Simulation summary

harmonic transition-state theory on optB88-vdW//rev-vdW-DF2 gives AlH(CH3)Cl(a) → AlHCl(a) + CH3(a) at the Al-terminated Al3Ta(110) surface (remark: the same calculation in rev-vdW-DF2 missed its lab check on barriers) a log10 of the forward rate constant in s⁻¹ (200 °C) of 4.6, a log10 of the forward rate constant in s⁻¹ (300 °C) of 6.0, a log10 of the forward rate constant in s⁻¹ (400 °C) of 7.0, a log10 of the backward rate constant in s⁻¹ (300 °C, per site at unit coverages) of 11.2 and a log10 of the reaction probability per collision from the gas (300 °C) of 0.0. scalar-relativistic r2SCAN gives an isolated pair of neutral Si atoms (lowest electronic state found) a highest occupied orbital energy (0.4 Å apart) of -6.54 eV, a highest occupied orbital energy (0.45 Å apart) of -4.20 eV, a highest occupied orbital energy (0.5 Å apart) of -6.37 eV, a highest occupied orbital energy (0.6 Å apart) of -6.98 eV, a highest occupied orbital energy (0.7 Å apart) of -7.21 eV and a highest occupied orbital energy (0.8 Å apart) of -7.24 eV.